Simulation summary

r2SCAN predicts that NaLiTe (Pnma) has a shear elastic modulus of 17 GPa and an elastic modulus (E) of 42 GPa.

r2SCAN gives Sc2AlB2 (Cmmm) a total magnetic moment per atom of 0.00 μB/atom.

r2SCAN predicts that Cs2KTa(O2)4 (I-42m) has a calculated VBM–CBM gap of 3.90 eV.

strained cells' levels (r2SCAN, without spin-orbit coupling) gives SrAg2GeSe4 (I222) an electron deformation potential of 2.9 eV.

Meep, on r2SCAN with the gap of HSE06 gives Hf2TiO6 (P4_2/mnm) an ER of the wire-grid polarizer (WGP) at 193 nm of 21.4 dB and a 193 nm transmittance as a wire-grid polarizer of 36 %.

BSE on r2SCAN gives KLi2P (Pmmn) a linear dichroism in P K-edge XAS of 0.31 Mb and an energy of the first P K-edge peak below the conduction band minimum (BSE) of -0.3 eV.

r2SCAN+rVV10 gives Fe5B2 (Cmmm) a K0 of 214 GPa.

r2SCAN gives CaNb3O6 (Immm) a K0 of 184 GPa.